Compound & Space group & System & Functional & Remark & Substitutional energy [eV] \\
\hline
Al3Ni2Pt & P4/mmm & point defect Ga_Al (14-fold site), 1-in-12 replacement & r2SCAN & - & 0.64 \\
Hg6SeTe5 & P2 & As substituting for Te (site 1 of 3), 1 in 10 & HSE06 & doubtful: it includes the strain energy of another functional's geometry & 1.39 \\
chalcopyrite cadmium germanium arsenide & - & point defect S_As, 1-in-16 replacement & PET-OMat-S (machine-learned potential) & - & -0.22 \\
Ga3Ge2NbO14Sr3 & P321 & point defect Co_Ga, 1-in-6 replacement & PBEsol & doubtful: two programs disagree under PBEsol & 3.31 \\